First-principles data

Cm2WN4 (Fddd, no. 70)
functional: DFT (r2SCAN)
average Bader volume of Cm: 18.5 Å^3
average Bader volume per W atom: 12.2 Å^3
average Bader volume per N atom: 15.2 Å^3

delafossite CuRhO2 (R-3m, no. 166)
functional: DFT (r2SCAN)
average Bader volume per Cu atom: 15.1 Å^3
average Bader volume per Rh atom: 11.8 Å^3
average Bader volume per O atom: 9.9 Å^3